Calculations on fcc Cu symmetric tilt Σ5 (310)/[001] GB with O solute (one segregated atom for every 0.81 nm² of boundary) with RPBE (remark: the same calculation in r2SCAN missed its lab check) yield a min E<sub>seg</sub> vs. interstitial solute in bulk Cu (E<sub>seg</sub> < 0: segregation favored) of -0.88 eV.